Computed values

pristine Rh(111), surface Rh atom (bonded to 9 Rh, and to Ru of the adsorbate; level with the adsorbate-free surface's top heavy atom; one of 3 alike) beside reacted RuCp2 (split into C5H5Ru (on Rh) and C5H5 (on Rh)), coverage = 1.01/nm2 by PBEsol ΔSCF on r2SCAN+rVV10 geometries (remark: its lab check passed, but had no case like this; other products may be lower) => binding energy of the Rh 3d5/2 photoemission line (zero at the Fermi level, calibrated using one measured line) 307.04 eV, Rh 3d5/2 core-level shift with respect to the substrate line -0.17 eV